With HSE06 on r2SCAN geometries, we obtain for an O atom (bonded to 3 Zn at 1.87 to 1.91 Å) in a-GaZnO (Ga:Zn = 1:2) (defect-free, quenched sample 1) (remark: such values missed their lab check; a learned potential made the glass) a ¹⁷O quadrupole coupling constant (C_Q) of 5.21 MHz.

Calculations on the gas-phase abstraction Ir(MeCp)(chd) + NH2 → Ir(cyclo[CH2CHCHCHCHCH])(MeCp) + NH3 (chd: 1,3-cyclohexadiene) with transition-state theory with Eckart tunneling on PBE0-D3(BJ)//ωB97X-D3(BJ) (remark: not checked against measurements) yield a log10 of the bimolecular rate constant in cm³/(molecule·s) at 100 °C (high-pressure limit) of -14.0, a log10 of the bimolecular rate constant in cm³/(molecule·s) at 200 °C (high-pressure limit) of -13.9, a log10 of the bimolecular rate constant in cm³/(molecule·s) at 300 °C (high-pressure limit) of -13.8 and a log10 of the bimolecular rate constant in cm³/(molecule·s) at 400 °C (high-pressure limit) of -13.7.